1. [Pb(NH₃)₅]²⁺ in aqueous solution, roughly square pyramidal, singlet: B3LYP-D4/C-PCM with 12 explicit outer waters average Pb–NH3 bond length 2.620 Å, hydrogen-bond number NHB (donor: solute, acceptor: outer waters) 5, number of H-bonds accepted from outer-shell waters 0.00